Simulation summary

Within r²SCAN, MnTa2Te4 in C2/m is found to have a computed band gap including spin-orbit coupling of 0.00 eV.

PdPtSn in P6_3/mmc was studied in r²SCAN, where its computed band gap including spin-orbit coupling equals 0.00 eV.